Calculated properties

| Compound | Symmetry | Case | Functional | Remark | Result |
|---|---|---|---|---|---|
| sinoite (Si$_{2}$N$_{2}$O) | - | defect pair of B substituting for Si and C substituting for N | hybrid DFT (HSE06) | B_Si–C_N can rearrange into a lower defect | trap level E$_{t}$ − E$_{v}$ (0/1−) 1.47 eV; trap depth E$_{c}$ − E$_{t}$ (0/1−) 5.14 eV; trap level E$_{t}$ − E$_{v}$ (1−/2−) 4.11 eV; trap depth E$_{c}$ − E$_{t}$ (1−/2−) 2.50 eV |
| Ba$_{3}$Sn$_{2}$ | No. 96 | In substituting for Sn | r2SCAN with HSE06 band edges | - | trap level E$_{t}$ − E$_{v}$ (1+/0) 0.24 eV; trap depth E$_{c}$ − E$_{t}$ (1+/0) 0.51 eV; trap level E$_{t}$ − E$_{v}$ (0/1−) 0.41 eV; trap depth E$_{c}$ − E$_{t}$ (0/1−) 0.34 eV |
| SrSnO$_{3}$ | No. 74 | Sb substituting for Sn | r2SCAN with HSE06 band edges | further charges may be stable; The perfect crystal gains by a distortion that a defect or a carrier set off in another calculation, so it is probably unstable at 0 K, and these numbers are for the undistorted form | trap level E$_{t}$ − E$_{v}$ (1+/0) 3.45 eV; trap depth E$_{c}$ − E$_{t}$ (1+/0) 0.02 eV |
| zincblende MgS | - | Li substituting for Mg | r2SCAN with HSE06 band edges | - | trap level E$_{t}$ − E$_{v}$ (0/1−) 1.48 eV; trap depth E$_{c}$ − E$_{t}$ (0/1−) 3.05 eV |
| rhombohedral AgBiSe$_{2}$ | No. 166 | Sr substituting for Ag | hybrid DFT (HSE06) | further charges may be stable | trap level E$_{t}$ − E$_{v}$ (1+/0) 0.72 eV; trap depth E$_{c}$ − E$_{t}$ (1+/0) 0.00 eV |
| bismuthinite (Bi$_{2}$S$_{3}$) | - | vanadium substituting for Bi, crystallographic site 4c, frac. coords. [0.01, 0.25, 0.17] | r2SCAN+rVV10 with HSE06 band edges | - | trap level E$_{t}$ − E$_{v}$ (2+/1+) 0.87 eV; trap depth E$_{c}$ − E$_{t}$ (2+/1+) 1.12 eV; trap level E$_{t}$ − E$_{v}$ (1+/0) 1.01 eV; trap depth E$_{c}$ − E$_{t}$ (1+/0) 0.97 eV; trap level E$_{t}$ − E$_{v}$ (0/1−) 1.37 eV; trap depth E$_{c}$ − E$_{t}$ (0/1−) 0.61 eV |
| InGaZnO4 | P2/m | interstitial H next to interstitial H, an ordered alloy | DFT (r2SCAN) | at or just beyond a band edge in HSE06 | trap level E$_{t}$ − E$_{v}$ (2+/0) 2.01 eV |
| In4AsP3 | P-43m | P vacancy | r2SCAN+rVV10 with HSE06 band edges | - | trap level E$_{t}$ − E$_{v}$ (1+/1−) 0.68 eV; trap depth E$_{c}$ − E$_{t}$ (1+/1−) 0.46 eV |
| Zn$_{4}$BeS$_{5}$ | No. 119 | Li substituting for Zn, 4e site (0, 0, 0.2) | r2SCAN with HSE06 band edges | further charges may be stable | trap level E$_{t}$ − E$_{v}$ (0/1−) 0.30 eV; trap depth E$_{c}$ − E$_{t}$ (0/1−) 3.45 eV |
| Ba$_{2}$OTe | No. 129 | native Te interstitial | DD-RSH-CAM | further charges may be stable | trap level E$_{t}$ − E$_{v}$ (2+/1+) 0.80 eV; trap depth E$_{c}$ − E$_{t}$ (2+/1+) 2.40 eV; trap level E$_{t}$ − E$_{v}$ (1+/0) 0.99 eV; trap depth E$_{c}$ − E$_{t}$ (1+/0) 2.21 eV; trap level E$_{t}$ − E$_{v}$ (0/2−) 2.74 eV; trap depth E$_{c}$ − E$_{t}$ (0/2−) 0.46 eV |
| La$_{3}$Au$_{3}$Bi$_{4}$ | No. 220 | Zr substituting for La | r2SCAN+rVV10 with HSE06 band edges | - | trap level E$_{t}$ − E$_{v}$ (1+/0) 0.77 eV; trap depth E$_{c}$ − E$_{t}$ (1+/0) 0.00 eV |
| ZnMo$_{2}$O$_{7}$ | No. 4 | O-site vacancy, crystallographic site 2a located at 0.25, 0.79, 0.41 | r2SCAN with HSE06 band edges | From another starting structure this defect rearranged the whole cell, so a lower form exists, its energies are upper limits, and its levels may be wrong | trap level E$_{t}$ − E$_{v}$ (2+/1+) 2.86 eV; trap depth E$_{c}$ − E$_{t}$ (2+/1+) 1.99 eV; trap level E$_{t}$ − E$_{v}$ (1+/0) 3.49 eV; trap depth E$_{c}$ − E$_{t}$ (1+/0) 1.36 eV |
| ordered Hf$_{0.25}$Zr$_{0.75}$O$_{2}$ | No. 1 | Al substituting for Hf | r2SCAN with HSE06 band edges | further charges may be stable | trap level E$_{t}$ − E$_{v}$ (1+/1−) 1.19 eV; trap depth E$_{c}$ − E$_{t}$ (1+/1−) 4.35 eV |
| ordered Mg$_{0.5}$Cd$_{0.5}$Se | No. 115 | antisite Cd on the Se sublattice | DD-RSH-CAM | further charges may be stable | trap level E$_{t}$ − E$_{v}$ (2+/1+) 2.25 eV; trap depth E$_{c}$ − E$_{t}$ (2+/1+) 0.95 eV; trap level E$_{t}$ − E$_{v}$ (1+/0) 2.59 eV; trap depth E$_{c}$ − E$_{t}$ (1+/0) 0.61 eV |
| AgIn$_{2}$PSe$_{2}$ | No. 119 | H interstitial | hybrid DFT (HSE06) | - | trap level E$_{t}$ − E$_{v}$ (1+/0) 0.85 eV; trap depth E$_{c}$ − E$_{t}$ (1+/0) 0.01 eV |
| orthorhombic Cu$_{2}$ZnSiSe$_{4}$ | - | F substituting for Se, crystallographic site 2a located at 0, 0.35, 0.87 | r2SCAN with HSE06 band edges | - | trap level E$_{t}$ − E$_{v}$ (1+/1−) 1.17 eV; trap depth E$_{c}$ − E$_{t}$ (1+/1−) 0.50 eV |